Relaxed structures from a DFT study of one Zr atom on free-standing monolayer 1T-PtSe2 with one Pt vacancy

They can include metastable forms and reference structures, such as a clean host or a free molecule. Learned potentials proposed many of the starting structures, and made any amorphous part.

A slab (Pt15Se32Zr, net moment 2 μB), relaxed in r2SCAN+rVV10:
48
Lattice="14.737 0 0 -7.3685 12.7626 0 0 0 17" pbc="T T F"
Se 1.835 0.982 6.877
Se 5.502 0.994 6.948
Se 3.705 4.253 6.94
Se 5.792 7.715 6.913
Se 3.604 10.614 6.945
Se 9.25 0.966 7.029
Se 12.752 1.062 6.962
Se -0.06 4.194 6.984
Se 7.352 4.227 6.997
Se 11.03 4.156 7.004
Se -1.867 7.357 6.998
Se 9.15 7.389 7.016
Se -3.786 10.521 6.971
Se 0.036 10.547 7.02
Se 1.817 7.387 7.05
Pt 6.979 10.16 7.076
Se 7.332 12.328 7.972
Pt 1.822 3.115 8.239
Pt 5.503 3.132 8.29
Pt 9.189 3.116 8.332
Pt -0.044 6.298 8.349
Pt 11.017 6.311 8.322
Pt -1.88 9.502 8.287
Pt -3.73 12.678 8.26
Pt -0.025 12.69 8.319
Pt 12.881 3.143 8.376
Pt 3.628 6.319 8.377
Pt 7.342 6.349 8.357
Pt 9.164 9.448 8.393
Pt 1.82 9.493 8.413
Pt 3.672 12.683 8.409
Zr 5.112 9.614 8.846
Se 3.648 2.048 9.571
Se 7.322 2.056 9.629
Se 1.771 5.138 9.623
Se 5.487 5.255 9.636
Se -3.678 8.44 9.647
Se -1.915 11.636 9.6
Se 11.03 2.059 9.686
Se 9.17 5.235 9.656
Se -1.888 5.258 9.673
Se -0.075 8.441 9.666
Se -5.445 11.55 9.686
Se 1.803 11.651 9.712
Se 0.043 2.541 9.892
Se 7.446 8.369 9.87
Se 3.293 8.179 10.058
Se 5.395 11.828 10.123

A slab (Pt15Se32Zr, net moment 2 μB), relaxed in r2SCAN+rVV10:
48
Lattice="14.737 0 0 -7.3685 12.7626 0 0 0 17" pbc="T T F"
Se 11.061 4.134 6.889
Se -1.871 7.433 6.895
Se 9.096 7.527 6.917
Se -0.016 10.618 6.922
Se 13.003 0.836 6.989
Se 5.492 1.02 7.016
Se 9.292 0.975 6.991
Se 3.68 4.143 6.965
Se 0.016 4.246 7.023
Se 7.371 4.184 6.965
Se 1.797 7.399 6.968
Se 5.502 7.388 6.973
Se 3.725 10.55 6.974
Se -3.774 10.668 6.989
Se 1.781 1.013 7.218
Zr 6.839 11.112 7.473
Pt 11.013 6.344 8.167
Pt -1.892 9.55 8.24
Pt 5.537 3.146 8.323
Pt 9.236 3.12 8.279
Pt -1.817 3.204 8.349
Pt 3.63 6.301 8.276
Pt 7.355 6.325 8.274
Pt -0.056 6.393 8.302
Pt 1.784 9.505 8.308
Pt 9.091 9.635 8.295
Pt 0.024 12.718 8.289
Pt 1.832 3.272 8.441
Pt -3.644 12.739 8.414
Pt 3.725 12.662 8.351
Pt 5.353 9.329 8.462
Se 0.334 0.173 8.987
Se 9.226 5.276 9.548
Se 7.4 2.079 9.635
Se 11.088 2.066 9.627
Se -1.925 5.334 9.562
Se 5.51 5.279 9.611
Se 7.347 8.443 9.616
Se -0.088 8.512 9.591
Se -1.806 11.642 9.625
Se 1.847 11.645 9.622
Se 3.71 2.145 9.734
Se 1.789 5.385 9.675
Se -3.551 8.336 9.659
Se 3.331 8.248 9.818
Se 5.358 11.421 9.839
Se -5.291 11.495 9.88
Se -0.034 2.985 10.111

A slab (Pt15Se32Zr, net moment 2 μB), relaxed in r2SCAN+rVV10:
48
Lattice="14.737 0 0 -7.3685 12.7626 0 0 0 17" pbc="T T F"
Se 1.897 1.057 7.016
Se 12.847 1.057 7.018
Se 0.004 4.235 7.047
Se 3.706 4.203 7.01
Se 11.038 4.203 7.01
Se 5.627 7.524 7.038
Se 9.118 7.523 7.037
Se 0.004 10.626 7.031
Se 5.505 1.034 7.058
Se 9.24 1.034 7.058
Se 7.372 4.243 7.068
Se -1.826 7.411 7.065
Se 1.834 7.411 7.065
Zr 7.37 10.01 7.104
Se -3.759 10.582 7.126
Se 3.767 10.582 7.127
Se 7.372 12.577 8.238
Pt -1.835 3.184 8.384
Pt 1.843 3.183 8.383
Pt 5.528 3.162 8.384
Pt 9.217 3.162 8.385
Pt -3.648 6.338 8.381
Pt 0.004 6.348 8.405
Pt 3.656 6.338 8.381
Pt 7.373 6.358 8.416
Pt -1.83 9.533 8.39
Pt 1.837 9.532 8.391
Pt -3.687 12.734 8.414
Pt 0.004 12.733 8.384
Pt 3.694 12.734 8.416
Pt -5.474 9.511 8.598
Pt 5.481 9.511 8.601
Se 3.681 2.108 9.71
Se 7.372 2.096 9.714
Se 11.064 2.109 9.711
Se -1.841 5.271 9.692
Se 1.85 5.271 9.692
Se 5.521 5.292 9.705
Se 9.224 5.292 9.705
Se 0.003 8.499 9.702
Se -1.849 11.67 9.707
Se 1.856 11.67 9.708
Se -3.427 8.324 9.885
Se 3.435 8.324 9.885
Se 7.373 8.443 9.877
Se -5.37 11.6 9.902
Se 5.375 11.6 9.905
Se 0.004 2.642 9.99

A slab (Pt15Se32Zr, net moment 2 μB), relaxed in r2SCAN+rVV10:
48
Lattice="14.737 0 0 -7.3685 12.7626 0 0 0 17" pbc="T T F"
Se 3.544 10.662 6.901
Se 5.563 7.356 6.991
Se 1.857 1.04 7.069
Se 5.468 0.999 7.097
Se 9.225 0.988 7.12
Se 12.769 1.067 7.072
Se -0.041 4.198 7.143
Se 3.668 4.217 7.091
Se 7.347 4.19 7.108
Se 11.022 4.171 7.108
Se -1.873 7.377 7.096
Se 1.812 7.393 7.106
Se 9.142 7.411 7.119
Pt 7.191 10.43 7.127
Se -3.781 10.568 7.109
Se 0.003 10.567 7.103
Se 7.309 12.468 8.347
Pt 1.811 3.148 8.448
Pt 5.491 3.129 8.428
Pt 9.186 3.118 8.444
Pt -0.032 6.33 8.447
Pt 7.335 6.316 8.446
Pt 11.017 6.322 8.42
Pt 3.661 6.352 8.436
Pt -1.882 9.517 8.403
Pt 1.828 9.513 8.443
Pt -3.731 12.696 8.441
Pt -0.032 12.699 8.423
Pt 12.867 3.137 8.474
Pt 9.166 9.488 8.505
Pt 3.658 12.683 8.463
Zr 5.171 9.53 8.619
Se 1.842 5.273 9.744
Se -0.037 8.473 9.749
Se -1.894 11.635 9.74
Se 11.023 2.039 9.778
Se 3.651 2.068 9.761
Se 7.326 2.055 9.751
Se -1.889 5.275 9.765
Se 5.489 5.256 9.751
Se 9.179 5.255 9.755
Se -3.677 8.44 9.761
Se 1.813 11.64 9.772
Se -0.011 2.212 9.875
Se 7.396 8.387 9.883
Se -5.434 11.541 9.877
Se 3.378 8.296 10.068
Se 5.38 11.722 10.099

A slab (Pt15Se32Zr, net moment 2 μB), relaxed in r2SCAN+rVV10:
48
Lattice="14.737 0 0 -7.3685 12.7626 0 0 0 17" pbc="T T F"
Pt 5.031 9.289 6.724
Se 5.624 6.991 7.037
Se 3.315 10.898 6.952
Se 5.504 1.026 7.314
Se 1.901 1.072 7.283
Se 9.236 1.073 7.332
Se 12.851 1.107 7.26
Se 0.018 4.227 7.344
Se 3.691 4.19 7.319
Se -1.83 7.405 7.338
Se 1.875 7.416 7.307
Se -0.009 10.603 7.308
Se 7.406 4.234 7.37
Se 11.064 4.218 7.356
Se 9.221 7.456 7.406
Se -3.756 10.573 7.371
Se 7.41 12.494 8.437
Pt 3.713 6.323 8.632
Pt 1.846 9.569 8.599
Pt 0.001 12.736 8.632
Pt 3.689 12.759 8.607
Pt 5.538 3.144 8.657
Pt -1.807 3.164 8.68
Pt 1.846 3.156 8.677
Pt 9.235 3.162 8.7
Pt -3.651 6.348 8.691
Pt 7.414 6.325 8.71
Pt 0.026 6.357 8.656
Pt -1.839 9.54 8.65
Pt -3.694 12.724 8.66
Pt -5.481 9.518 8.787
Zr 5.528 9.314 9.103
Se 1.87 11.681 9.934
Se 3.698 2.087 9.99
Se 7.372 2.078 9.988
Se 11.1 2.072 10.009
Se -1.803 5.283 10.002
Se 1.869 5.289 9.977
Se 5.532 5.256 9.996
Se 9.249 5.288 10.038
Se 0.026 8.49 9.967
Se -5.466 11.611 10.046
Se -1.851 11.671 9.965
Se 0.018 2.255 10.085
Se -3.528 8.421 10.082
Se 5.432 11.695 10.117
Se 3.437 8.331 10.199
Se 7.62 8.332 10.276

A slab (Pt15Se32Zr, net moment 2 μB), relaxed in r2SCAN+rVV10:
48
Lattice="14.737 0 0 -7.3685 12.7626 0 0 0 17" pbc="T T F"
Se 7.385 10.415 6.884
Se 1.929 1.137 7.033
Se 12.855 1.067 7.14
Se 5.474 1.054 7.188
Se 9.212 1.061 7.179
Se -0.006 4.256 7.177
Se 3.684 4.279 7.165
Se 7.365 4.257 7.16
Se 11.055 4.255 7.174
Se -1.843 7.452 7.184
Se 1.84 7.454 7.179
Se 5.519 7.47 7.168
Se 9.214 7.473 7.175
Se -3.687 10.643 7.182
Se -0.009 10.632 7.188
Se 3.677 10.652 7.177
Pt 3.652 0.001 8.521
Pt 7.349 0.007 8.497
Pt 11.043 0.003 8.518
Pt -1.835 3.175 8.5
Pt 1.842 3.199 8.482
Pt 5.518 3.196 8.491
Pt 9.209 3.193 8.497
Pt -0.004 6.383 8.503
Pt 3.686 6.4 8.503
Pt 7.365 6.389 8.485
Pt 11.048 6.386 8.5
Pt -1.849 9.577 8.515
Pt 1.839 9.581 8.508
Pt 5.54 9.599 8.479
Pt 9.199 9.589 8.5
Zr -7.193 12.458 8.5
Se 3.671 2.14 9.822
Se 7.36 2.132 9.82
Se 11.052 2.132 9.823
Se -1.846 5.314 9.826
Se 1.841 5.314 9.821
Se 5.532 5.323 9.812
Se 9.202 5.321 9.816
Se -3.712 8.518 9.824
Se -0.002 8.511 9.84
Se 3.717 8.547 9.812
Se 7.361 8.513 9.817
Se -1.862 11.717 9.832
Se 1.818 11.711 9.834
Se 0.015 2.162 9.86
Se 5.417 11.659 9.966
Se -5.346 11.573 10.116

A slab (Pt15Se32Zr, net moment 2 μB), relaxed in r2SCAN+rVV10:
48
Lattice="14.737 0 0 -7.3685 12.7626 0 0 0 17" pbc="T T F"
Se 3.707 4.122 6.537
Se 11.055 4.155 6.543
Se -1.835 7.399 6.492
Se 1.868 7.404 6.496
Se 5.615 7.412 6.525
Se 9.166 7.394 6.515
Se 0.024 10.582 6.534
Se 5.502 0.968 6.601
Se 9.335 0.952 6.639
Se 7.382 4.131 6.556
Se 0.024 4.206 6.583
Se -3.777 10.591 6.577
Se 3.816 10.58 6.619
Se 12.95 1.006 6.668
Se 1.715 0.918 6.797
Pt 3.724 6.317 7.798
Pt 11.046 6.34 7.816
Pt 0.021 6.366 7.849
Pt -1.863 9.522 7.832
Pt 1.893 9.517 7.85
Pt 5.537 3.093 7.909
Pt 9.241 3.098 7.907
Pt 7.389 6.276 7.874
Pt 9.16 9.46 7.936
Pt 0.032 12.683 7.891
Pt -1.817 3.206 7.96
Pt 1.846 3.154 7.972
Pt 5.608 9.455 7.988
Pt -3.699 12.67 7.976
Pt 3.765 12.667 8.025
Zr 7.088 12.205 8.204
Se 7.389 2.042 9.234
Se 5.526 5.245 9.184
Se 9.242 5.244 9.186
Se 1.907 5.344 9.164
Se -1.865 5.36 9.171
Se 3.61 8.345 9.207
Se -3.632 8.416 9.169
Se 7.4 8.36 9.245
Se 0.011 8.478 9.168
Se -1.804 11.611 9.208
Se 1.856 11.613 9.229
Se 3.691 2.06 9.276
Se 11.1 2.086 9.298
Se -5.365 11.435 9.399
Se 0.012 2.842 9.616
Se 5.196 11.233 9.66
Se -0.331 0.744 10.508
